Simulation summary

formula & system & theory & remark & result \\
\hline
formation of GeH(OH)$_{2}$(ONH$_{2}$) and GeH$_{4}$ from NH$_{2}$OH and GeH(OH)$_{2}$(GeH$_{3}$) in aqueous solution & non-ionized species at 1 mol·L⁻¹ in pure water, solvent not modeled explicitly & DLPNO-CCSD(T)/CBS//B3LYP-D4 plus ωB97M-V/SMD solvation & checked against only a few measurements & Gibbs free energy change for the reaction at 25 °C -8.1 kJ mol⁻¹ \\
aqueous reaction step SiF$_{3}$(Si(GeH$_{3}$)$_{3}$) + H$_{2}$O$_{2}$ → SiF$_{3}$(OSi(GeH$_{3}$)$_{3}$) + H$_{2}$O & non-ionized species at 1 mol·L⁻¹ in pure water, solvent not modeled explicitly & ωB97M-V/C-PCM//B3LYP-D4 & checked against only a few measurements & Gibbs free energy change for the reaction at 25 °C -504.1 kJ mol⁻¹ \\
the aqueous reaction HF + SiF(OH)(GeH3)2 → SiF2(OH)(GeH3) + GeH4 & undissociated molecules at 1 mol/L in pure water, no explicit solvent & r2SCAN-D4/SMD//B3LYP-D4 & checked against only a few measurements; the continuum hydrates HF too weakly & Gibbs free energy change for the reaction at 25 °C -140.6 kJ mol⁻¹ \\
formation of SiF(ONH$_{2}$)(SiH$_{3}$)$_{2}$ and H$_{2}$ from SiHF(SiH$_{3}$)$_{2}$ and NH$_{2}$OH in aqueous solution & non-ionized species at 1 mol·L⁻¹ in pure water, solvent not modeled explicitly & LC-ωPBE-D3(BJ)/SMD//B3LYP-D4 & checked against only a few measurements & Gibbs free energy change for the reaction at 25 °C -59.7 kJ mol⁻¹ \\
the aqueous reaction HCl + Sc(OH)2(NHScCl2(H2O))(H2O) → Sc(OH)2(NH2)(H2O) + ScCl3(H2O) & undissociated molecules at 1 mol/L in pure water, no explicit solvent & r2SCAN-D4/SMD//B3LYP-D4 & checked against only a few measurements & Gibbs free energy change for the reaction at 25 °C -88.3 kJ mol⁻¹ \\
formation of NH$_{3}$ and HfCl(OH)$_{3}$ from HCl and Hf(OH)$_{3}$(NH$_{2}$) in aqueous solution & non-ionized species at 1 mol·L⁻¹ in pure water, solvent not modeled explicitly & ωB97M-V/C-PCM//B3LYP-D4 & checked against only a few measurements & Gibbs free energy change for the reaction at 25 °C -110.7 kJ mol⁻¹ \\
formation of HCl and Ge(OH)$_{3}$(OGeH$_{3}$) from HOCl and Ge(OH)$_{3}$(GeH$_{3}$) in aqueous solution & non-ionized species at 1 mol·L⁻¹ in pure water, solvent not modeled explicitly & ωB97M-V/SMD//B3LYP-D4 & checked against only a few measurements & Gibbs free energy change for the reaction at 25 °C -279.2 kJ mol⁻¹; ΔE$_{elec}$ of reaction -283.5 kJ mol⁻¹ \\
formation of CH$_{4}$ and SiF$_{2}$(OH)(ONH$_{2}$) from SiF$_{2}$(OH)(CH$_{3}$) and NH$_{2}$OH in aqueous solution & non-ionized species at 1 mol·L⁻¹ in pure water, solvent not modeled explicitly & r2SCAN-D4/SMD//B3LYP-D4 & checked against only a few measurements & Gibbs free energy change for the reaction at 25 °C -74.9 kJ mol⁻¹ \\
the aqueous reaction SiF3(SiH2SiH3) + H2O → SiF3(OH) + Si2H6 & undissociated molecules at 1 mol/L in pure water, no explicit solvent & PBE0-D3(BJ)/SMD//B3LYP-D4 & checked against only a few measurements & Gibbs free energy change for the reaction at 25 °C -99.9 kJ mol⁻¹ \\
the aqueous reaction HF + SiF3(PH2) → SiF4 + PH3 & undissociated molecules at 1 mol/L in pure water, no explicit solvent & ωB97M-V/C-PCM//B3LYP-D4 & checked against only a few measurements & Gibbs free energy change for the reaction at 25 °C -106.4 kJ mol⁻¹ \\
transformation of H$_{3}$PO$_{4}$ plus Ge(OH)(SiH$_{3}$)$_{3}$ into H$_{2}$O plus P(O)(OH)$_{2}$(OGe(SiH$_{3}$)$_{3}$) under aqueous conditions & non-ionized species at 1 mol·L⁻¹ in pure water, solvent not modeled explicitly & ωB97M-V/SMD//B3LYP-D4 & checked against only a few measurements & Gibbs free energy change for the reaction at 25 °C -17.6 kJ mol⁻¹; ΔE$_{elec}$ of reaction -37.9 kJ mol⁻¹ \\
the aqueous reaction H2O2 + Ge(OH)3(NHGeH3) → Ge(OH)3(OOH) + GeH3(NH2) & undissociated molecules at 1 mol/L in pure water, no explicit solvent & DLPNO-CCSD(T)/CBS//B3LYP-D4 plus ωB97M-V/SMD solvation & checked against only a few measurements & Gibbs free energy change for the reaction at 25 °C 6.8 kJ mol⁻¹ \\
aqueous reaction H14F2Si10 (SMILES F[Si]1(F)[SiH]2[SiH2][SiH]3[SiH2][SiH]([SiH2]2)[SiH2][SiH]1[SiH2]3) + S(O)2(OH)(OOH) → H14F2OSi10 (SMILES F[Si]1(F)O[SiH]2[SiH2][SiH]3[SiH2][SiH]([SiH2]2)[SiH2][SiH]1[SiH2]3) + H2SO4 & non-ionized species at 1 mol·L⁻¹ in pure water, solvent not modeled explicitly & r2SCAN-D4/SMD//B3LYP-D4 & checked against only a few measurements & Gibbs free energy change for the reaction at 25 °C -523.7 kJ mol⁻¹ \\
the aqueous reaction H2O2 + Ga(OH)2(OGaCl2(H2O))(H2O) → GaCl2(OOH)(H2O) + Ga(OH)3(H2O) & undissociated molecules at 1 mol/L in pure water, no explicit solvent & ωB97M-V/C-PCM//B3LYP-D4 & checked against only a few measurements & Gibbs free energy change for the reaction at 25 °C 60.8 kJ mol⁻¹ \\
formation of CH$_{3}$COOH and Si(OH)$_{3}$(OSbH$_{2}$) from CH$_{3}$C(O)OOH and Si(OH)$_{3}$(SbH$_{2}$) in aqueous solution & non-ionized species at 1 mol·L⁻¹ in pure water, solvent not modeled explicitly & DLPNO-CCSD(T)/CBS//B3LYP-D4 plus ωB97M-V/SMD solvation & checked against only a few measurements & Gibbs free energy change for the reaction at 25 °C -444.9 kJ mol⁻¹ \\
formation of H$_{2}$S and CdBr(OH)(H$_{2}$O)$_{2}$ from HBr and Cd(OH)(SH)(H$_{2}$O)$_{2}$ in aqueous solution & non-ionized species at 1 mol·L⁻¹ in pure water, solvent not modeled explicitly & ωB97M-V/SMD//B3LYP-D4 & checked against only a few measurements & Gibbs free energy change for the reaction at 25 °C -65.8 kJ mol⁻¹; ΔE$_{elec}$ of reaction -70.3 kJ mol⁻¹ \\
the aqueous reaction H2O2 + Mo(O)2(OH)(NHMo(O)2(OH)) → Mo(O)2(OH)(NH2) + Mo(O)2(OH)(OOH) & undissociated molecules at 1 mol/L in pure water, no explicit solvent & ωB97M-V/SMD//B3LYP-D4 & checked against only a few measurements & Gibbs free energy change for the reaction at 25 °C -50.3 kJ mol⁻¹; ΔE$_{elec}$ of reaction -52.7 kJ mol⁻¹ \\
formation of SiF$_{4}$ and Si$_{2}$H$_{6}$ from HF and SiF$_{3}$(SiH$_{2}$SiH$_{3}$) in aqueous solution & non-ionized species at 1 mol·L⁻¹ in pure water, solvent not modeled explicitly & ωB97M-V/SMD//B3LYP-D4 & checked against only a few measurements; the continuum hydrates HF too weakly & Gibbs free energy change for the reaction at 25 °C -128.7 kJ mol⁻¹; ΔE$_{elec}$ of reaction -119.2 kJ mol⁻¹ \\
aqueous-phase reaction between HCl and Ti(OH)$_{3}$(OTiF$_{2}$(OH)) producing TiF$_{2}$Cl(OH) and Ti(OH)$_{4}$ & non-ionized species at 1 mol·L⁻¹ in pure water, solvent not modeled explicitly & ωB97M-V/SMD//B3LYP-D4 & checked against only a few measurements & Gibbs free energy change for the reaction at 25 °C -0.9 kJ mol⁻¹; ΔE$_{elec}$ of reaction 14.8 kJ mol⁻¹ \\
H$_{2}$O(aq) + In(OH)$_{2}$(NHInF$_{2}$(H$_{2}$O))(H$_{2}$O)(aq) → In(OH)$_{2}$(NH$_{2}$)(H$_{2}$O)(aq) + InF$_{2}$(OH)(H$_{2}$O)(aq) & non-ionized species at 1 mol·L⁻¹ in pure water, solvent not modeled explicitly & LC-ωPBE-D3(BJ)/SMD//B3LYP-D4 & checked against only a few measurements & Gibbs free energy change for the reaction at 25 °C 14.4 kJ mol⁻¹ \\
formation of H$_{2}$S and Zn(OH)$_{2}$(H$_{2}$O)$_{2}$ from H$_{2}$O and Zn(OH)(SH)(H$_{2}$O)$_{2}$ in aqueous solution & non-ionized species at 1 mol·L⁻¹ in pure water, solvent not modeled explicitly & PBE0-D3(BJ)/SMD//B3LYP-D4 & checked against only a few measurements & Gibbs free energy change for the reaction at 25 °C 55.0 kJ mol⁻¹ \\
the aqueous reaction H2O2 + Si(OH)2(NHSiH3)2 → SiH3(NH2) + Si(OH)2(OOH)(NHSiH3) & undissociated molecules at 1 mol/L in pure water, no explicit solvent & PBE0-D3(BJ)/SMD//B3LYP-D4 & checked against only a few measurements & Gibbs free energy change for the reaction at 25 °C -9.1 kJ mol⁻¹ \\
formation of SiH$_{3}$(CH$_{3}$) and SiF$_{4}$ from SiF$_{3}$(SiH$_{2}$CH$_{3}$) and HF in aqueous solution & non-ionized species at 1 mol·L⁻¹ in pure water, solvent not modeled explicitly & PBE0-D3(BJ)/SMD//B3LYP-D4 & checked against only a few measurements; the continuum hydrates HF too weakly & Gibbs free energy change for the reaction at 25 °C -111.7 kJ mol⁻¹ \\
formation of H$_{2}$O and Ge(OH)(GeH$_{3}$)(SiH$_{3}$)$_{2}$ from H$_{2}$O$_{2}$ and GeH(GeH$_{3}$)(SiH$_{3}$)$_{2}$ in aqueous solution & non-ionized species at 1 mol·L⁻¹ in pure water, solvent not modeled explicitly & ωB97M-V/C-PCM//B3LYP-D4 & checked against only a few measurements & Gibbs free energy change for the reaction at 25 °C -336.9 kJ mol⁻¹ \\